{"formula": "Nb5TiC6", "sg": "C2/m", "case": "(010) surface, 4.7 Å film", "xc": "BEEF-vdW", "mean density of states in a window of roughly ±0.2 eV centred on EF [states/eV per atom]": 0.676}